First-principles data

The reaction WF6 → WF5* + F* at a full inhibitor layer of bis(dimethylamino)dimethylsilane (bound by SiMe2(NMe2)2 + H* → SiC4H12N* + C2H7N; 1.8 per nm²), less one molecule per cell, on amorphous Al₂O₃ with 7.2 OH per 100 Å² of surface (1.11 nm² cell) was studied in rev-vdW-DF2//r2SCAN+rVV10 (remark: not checked against measurements; one patch of a glass that a learned potential made; other bonds change too; the slab has a lower form; the top may be a constrained point on the way into the layer), where its ΔETS (vs. separated reactants) equals -0.12 eV and its ΔETS = ETS(with inhibitor) − ETS(without inhibitor), best site on each surface equals 0.98 eV.
The reaction O-H* + HfCp2Me2 → O-Hf(C5H5)2Me* + CH4 (HfCp2Me2 = bis(cyclopentadienyl)dimethylhafnium) at a full inhibitor layer of (dimethylamino)trimethylsilane (bound by SiMe3(NMe2) + H* → SiC3H9* + C2H7N; 2.5 per nm²), less one molecule per cell, on amorphous HfO2 with 6.7 OH per nm² (1.19 nm² cell) was studied in r2SCAN+rVV10 (remark: not checked against measurements; one patch of a glass that a learned potential made), where its ΔETS (vs. separated reactants) equals 0.18 eV, its activation barrier relative to the adsorbed state equals 1.23 eV, its ΔETS = ETS(with inhibitor) − ETS(without inhibitor), best site on each surface equals 0.61 eV, its reaction energy to the adsorbed products, relative to the separated reactants equals -1.74 eV and its ΔE_rxn (separated reactants → separated products) equals -2.00 eV.
The reaction [C2H3O2]* + Ru(C6H6)(chd) → [C2H3O2]Ru(C6H6)* + chd (Ru(C6H6)(chd) = (benzene)(1,3-cyclohexadiene)ruthenium) at a full inhibitor layer of acetic acid (bound by AcOH → C2H3O2* + ½ H2; 7.6 per nm²) on clean (0001) facet of Ru (1.57 nm² cell) was studied in r2SCAN+rVV10 (remark: not checked against measurements; from a constrained structure, not a true saddle; the true top may be higher), where its ΔETS (vs. separated reactants) equals 2.70 eV and its activation barrier relative to the adsorbed state equals 3.14 eV.
The reaction O-H* + Hf(NMe2)4 → O-Hf(NMe2)3* + HNMe2 (Hf(NMe2)4 = tetrakis(dimethylamido)hafnium) at a full inhibitor layer of (3-aminopropyl)triethoxysilane (bound by APTES + H* → SiC7H18NO2* + C2H6O; 1.4 per nm²) on amorphous SiO₂ with 4.1 OH per 100 Å² of surface (1.45 nm² cell) was studied in rev-vdW-DF2//r2SCAN+rVV10 (remark: not checked against measurements; from a constrained structure, not a true saddle; one patch of a glass that a learned potential made; the slab has a lower form), where its ΔETS (vs. separated reactants) equals -0.03 eV and its activation barrier relative to the adsorbed state equals 0.56 eV.
Within optB88-vdW//r2SCAN+rVV10, the reaction HfCp(NMe2)3 → Hf(C5H5)(NMe2)2* + NMe2* (HfCp(NMe2)3 = (cyclopentadienyl)tris(dimethylamido)hafnium) at a full inhibitor layer of pivalic acid (bound by tBuCOOH → C5H9O2* + ½ H2; 3.4 per nm²) on clean (111) facet of Cu (1.48 nm² cell) (remark: not checked against measurements; a structure isn't fully relaxed; from a constrained structure, not a true saddle; the inhibitors move aside, over an unknown barrier) is found to have a ΔETS (vs. separated reactants) of 2.85 eV, an activation barrier relative to the adsorbed state of 3.69 eV and a ΔETS = ETS(with inhibitor) − ETS(without inhibitor), best site on each surface of 3.25 eV.
The reaction Hf(NMe2)4 → Hf(NMe2)3* + NMe2* (Hf(NMe2)4 = tetrakis(dimethylamido)hafnium) at a full inhibitor layer of methanethiol (bound by MeSH → CH3S* + ½ H2; 8.1 per nm²) on clean (110) facet of W (1.48 nm² cell) was studied in optB88-vdW//r2SCAN+rVV10 (remark: not checked against measurements; from a constrained structure, not a true saddle), where its ΔETS (vs. separated reactants) equals 4.42 eV, its activation barrier relative to the adsorbed state equals 5.36 eV and its ΔETS = ETS(with inhibitor) − ETS(without inhibitor), best site on each surface equals 7.38 eV.
Within rev-vdW-DF2 on r2SCAN+rVV10 geometries, the reaction Si-N + H2 → Si-H + H-N of one molecule with one Si-N bond in silicon-rich hydrogenated amorphous silicon nitride (SiN:H) with 13% H (modelled as Si52N56H16) (lowest found in a search over such bonds) (remark: barely checked against measurements; the glass is a bond-switching model; probably about 0.2 eV too low, to judge by coupled cluster on molecules) is found to have a barrier height ΔE‡ relative to the infinitely separated molecule and glass of 1.32 eV.
The reaction [C4H12NSi]* + Ru(tmm)(CO)3 → [C4H12NSi]Ru(tmm)(CO)2* + CO (Ru(tmm)(CO)3 = tricarbonyl(trimethylenemethane)ruthenium) at a full inhibitor layer of bis(dimethylamino)dimethylsilane (bound by SiMe2(NMe2)2 + H* → SiC4H12N* + C2H7N; 1.9 per nm²), less one molecule per cell, on non-crystalline RuO₂ skin on Ru(0001) carrying 3.8 OH groups per nm² (native oxide of ruthenium, modelled) (1.57 nm² cell) was studied in rev-vdW-DF2//r2SCAN+rVV10 (remark: not checked against measurements; an unconfirmed saddle; its electronic state is in doubt; one patch of a glass that a learned potential made), where its ΔETS (vs. separated reactants) equals 1.34 eV and its activation barrier relative to the adsorbed state equals 2.02 eV.
Within optB88-vdW//r2SCAN+rVV10, the reaction [C4H9S]* + Mo(NMe2)4 → NMe2* + [C4H9S]Mo(NMe2)3 (Mo(NMe2)4 = tetrakis(dimethylamido)molybdenum) at a full inhibitor layer of butanethiol (bound by BuSH → C4H9S* + ½ H2; 5.9 per nm²) on bare Mo(110) (1.54 nm² cell) (remark: not checked against measurements; an inhibitor lifts off the surface, over an unknown barrier; from a constrained structure, not a true saddle) is found to have a ΔETS (vs. separated reactants) of 6.44 eV and an activation barrier relative to the adsorbed state of 7.09 eV.
Within optB88-vdW//r2SCAN+rVV10, the reaction [C4H7O2]* + Hf(NMe2)4 → NMe2* + [C4H7O2]Hf(NMe2)3 (Hf(NMe2)4 = tetrakis(dimethylamido)hafnium) at a full inhibitor layer of butanoic acid (bound by nPrCOOH + NH2* → C4H7O2* + NH3; 4.3 per nm²) on a-Si₃N₄ with an areal density of 4.3 per nm² for NH₂ and 4.3 per nm² for NH (1.16 nm² cell) (remark: not checked against measurements; from a constrained structure, not a true saddle; its edge-sharing tetrahedra may be unusually reactive; one patch of a glass that a learned potential made; the slab has a lower form) is found to have a ΔETS (vs. separated reactants) of 3.90 eV and an activation barrier relative to the adsorbed state of 4.93 eV.
The reaction [C2H3O2]* + Mo(MeCp)(CO)2(NO) → [C2H3O2]Mo(MeCp)(CO)(NO)* + CO (Mo(MeCp)(CO)2(NO) = dicarbonyl(methylcyclopentadienyl)(nitrosyl)molybdenum) at a full inhibitor layer of acetic acid (bound by AcOH → C2H3O2* + ½ H2; 5.6 per nm²) on bare (100) face of TiN (1.78 nm² cell) was studied in rev-vdW-DF2//r2SCAN+rVV10 (remark: not checked against measurements; a higher saddle may lie on the way; an unconfirmed saddle; other bonds change too), where its ΔETS (vs. separated reactants) equals 2.01 eV.
The reaction O-H* + Hf(NMe2)4 → O-Hf(NMe2)3* + HNMe2 (Hf(NMe2)4 = tetrakis(dimethylamido)hafnium) on m-ZrO₂(1̄11) hydroxylated with 4.5 bridging OH nm⁻² (1.33 nm² cell) was studied in r2SCAN+rVV10 (remark: this method missed its lab check on barriers), where its ΔETS (vs. separated reactants) equals -2.47 eV.
The reaction Ru(EtCp)2 → Ru(EtCp)* + EtCp* (Ru(EtCp)2 = bis(ethylcyclopentadienyl)ruthenium) at a full inhibitor layer of aniline (bound by aniline → C6H6N* + ½ H2; 2.0 per nm²), less one molecule per cell, on clean (0001) facet of Co (1.47 nm² cell) was studied in r2SCAN+rVV10 (remark: not checked against measurements; from a constrained structure, not a true saddle; the top may be a constrained point on the way into the layer), where its ΔETS (vs. separated reactants) equals -0.42 eV, its activation barrier relative to the adsorbed state equals 0.82 eV and its ΔETS = ETS(with inhibitor) − ETS(without inhibitor), best site on each surface equals 0.19 eV.
The reaction Si-N + H2 → Si-H + H-N of one molecule with one Si-N bond in hydrogenated amorphous silicon nitride (SiN:H) with 20% H (modelled as Si44N62H26) (at one 1.75 Å bond picked for a low transition state, with the attacked Si bonded to 4 N, and the leaving N to 3 Si at angles of 116° and 133° to the bond) was studied in PBE0-D3(BJ) on r2SCAN+rVV10 geometries (remark: barely checked against measurements; the glass is a bond-switching model; other bonds change too; probably about 0.2 eV too low, to judge by coupled cluster on molecules; the attacked bond doesn't fully break), where its barrier height ΔE‡ relative to the infinitely separated molecule and glass equals 1.10 eV and its activation barrier ΔE‡ referenced to the molecule's most stable precursor state at the bond equals 1.11 eV.